First-principles data

1. MoGeSi (001) surface (Cmcm), 4.6 Å thick film: DFT-PBE average nearest-neighbour interatomic distance 2.553 Å, film thickness t from the outermost nuclear positions 2.713 Å, minimum nearest-neighbour distance 2.505 Å
2. ordered Mg0.5Zn0.5O (P-4m2): PBE0@PBE theoretical E_gap 4.35 eV; vs expt.: Mg0.5Zn0.5O (alloy): band gap = 4.5 eV (film, metastable solid solution)